First-principles data

compound & space group & case & functional & remark & result \\
\hline
SnGe$_2$SiO$_8$ & P2/m & (001) biaxial strain, ε = -0.5% & MACE-MPA-0 (machine-learned potential) & - & energy relative to the unstrained cell 0.539 meV/atom; mean in-plane stress, positive in tension -1.723 GPa \\
Ti$_5$Nb & Pmmm & (010) biaxial strain, ε = -1.2% & PET-MAD-S 1.6 (machine-learned potential) & doubtful: it relaxed to a cell whose proportions differ from the given one's by over 8% & energy relative to the unstrained cell 1.899 meV/atom; mean in-plane stress, positive in tension -1.347 GPa \\
Fe$_3$Pt$_4$Ni$_5$ & Pmmm & uniaxial strain ε = +2.4% along [001] & MACE-MPA-0 (machine-learned potential) & - & energy relative to the unstrained cell 4.158 meV/atom; uniaxial stress, positive in tension 4.342 GPa \\
GeSi4C4Sn & P3m1 & -0.8% biaxial strain in the (11-20) plane & SevenNet-0 (machine-learned potential) & - & energy relative to the unstrained cell 1.453 meV/atom; mean in-plane stress, positive in tension -2.176 GPa \\